1. monoclinic Al7BN8 (Cm), chromium atom occupying a boron lattice site (CrB), an ordered alloy: r²SCAN with HSE06 band edges (remark: this method missed its lab check on levels) ZPL of the conduction-band-to-defect transition (initial charge state +1) 2.71 eV, E_rel (e⁻ capture at q = +1) 0.82 eV, avg. phonon energy (e⁻ capture at q = +1) 88 meV, lower-bound estimate of the Huang–Rhys parameter S for electron trapping in charge state +1 9.3, classical electron capture barrier for charge state +1 1.09 eV, FWHM at 300 K of the luminescence from electron capture by a centre of charge +1 0.65 eV
2. wurtzite GaN (P63mc), Mg on Ga's site next to Mn on Ga's site, charge -1, spin 2, about Cs symmetry, nucleus: Mg with 4 N at 2.03 to 2.09 Å, part of the defect, 3.13 Å from the atom with the most spin: DD-PBE0 on HSE06 geometries (remark: the isotropic part lacks core polarization) ²⁵Mg isotropic hyperfine coupling constant -0.44 MHz, b(²⁵Mg) = (A∥ − a)/2 -0.15 MHz